Computed values

CaMgSe2 (R-3m) | PBEsol+D3(BJ) | enthalpy of formation -1.68 eV/atom
HfPdAuGa (F-43m) | DFT-HSE06 (remark: doubtful: it includes the strain energy of another functional's geometry) | enthalpy of formation -0.66 eV/atom
Cu2GaAl (C2/m) | DFT-PBEsol | enthalpy of formation -0.08 eV/atom
Cs₂Li₃AgCl₄I₂ (P1, No. 1) | DFT-r2SCAN | enthalpy of formation -1.74 eV/atom
Na2ZnSiTe4 (I-4) | r²SCAN+D4 (remark: doubtful: it includes the strain energy of another functional's geometry) | enthalpy of formation -0.61 eV/atom
AgCuAsO₄ (I-4, No. 82) | DFT-r2SCAN | enthalpy of formation -0.92 eV/atom
GaAl₅ (P-3m1, No. 164) | DFT-HSE06 (remark: doubtful: it includes the strain energy of another functional's geometry) | enthalpy of formation 0.02 eV/atom
Y₂ScCu₃O₆ (C2/m, No. 12) | MACE-MPA-0 (machine-learned potential) | enthalpy of formation -2.49 eV/atom
RbSc₂F₇ (Cmmm, No. 65) | DFT-r2SCAN | enthalpy of formation -4.07 eV/atom
NbAu₂ (Cmcm, No. 63) | DFT-r2SCAN | enthalpy of formation -0.12 eV/atom
Ba2CdBi2 (Cmc21) | DFT-r2SCAN | enthalpy of formation -0.96 eV/atom
Ti₅Pt₃ (P4/mmm, No. 123) | DFT-PBEsol | enthalpy of formation -0.72 eV/atom
Mg₆Ir₂Rh (P-3m1, No. 164) | DFT (LDA) | enthalpy of formation -0.34 eV/atom
Cu2HgGeSe2Te2 (Fmm2) | DFT-PBEsol | enthalpy of formation -0.14 eV/atom
LiTiPdTl (F-43m, No. 216) | RPA@r²SCAN | enthalpy of formation -0.35 eV/atom
Mg₂ZnAs₂ (P3m1, No. 156) | PET-MAD-S 1.6 (machine-learned potential) | enthalpy of formation -0.60 eV/atom
InGaAl₂Sb₂As₂ (Cm, No. 8) | DFT (LDA) (remark: doubtful: it includes the strain energy of another functional's geometry) | enthalpy of formation -0.21 eV/atom
TaPd₂Ni (P4/mmm, No. 123) | DFT-r2SCAN | enthalpy of formation -0.21 eV/atom
PbAg₂Se₂ (P-3m1, No. 164) | DFT-PBEsol | enthalpy of formation -0.22 eV/atom
WMoSiN (Pmm2, No. 25) | PET-MAD-S 1.6 (machine-learned potential) | enthalpy of formation -0.12 eV/atom
Ga₄Se₅S (Cm, No. 8) | rVV10 | enthalpy of formation -0.50 eV/atom
HfSeH2 (R-3m) | RPA@r²SCAN | enthalpy of formation -0.77 eV/atom
Ga3BN3As (P3m1) | DFT-r2SCAN | enthalpy of formation -0.48 eV/atom
Au₂In₂SeS₃ (Cm, No. 8) | DFT-PBEsol | enthalpy of formation -0.35 eV/atom
Ca₂BiSbO₆ (R-3, No. 148) | DFT-PBEsol | enthalpy of formation -2.11 eV/atom
TiRhSn (P6₃/mmc, No. 194) | DFT-r2SCAN | enthalpy of formation -0.63 eV/atom
V2InN (P63/mmc) | MACE-MPA-0 (machine-learned potential) | enthalpy of formation -0.62 eV/atom
K₂SrOsO₆ (Fm-3m, No. 225) | MACE-MPA-0 (machine-learned potential) | enthalpy of formation -1.82 eV/atom
YNbO₄ (P2/c, No. 13) | DFT-r2SCAN | enthalpy of formation -3.52 eV/atom
LiMg3Ge8 (R-3m) | MACE-MPA-0 (machine-learned potential) | enthalpy of formation -0.09 eV/atom
LaPdCuZn (R3m, No. 160) | DFT-PBEsol | enthalpy of formation -0.46 eV/atom
BaCa₃Pd (I4mm, No. 107) | PET-OMat-S (machine-learned potential) | enthalpy of formation -0.30 eV/atom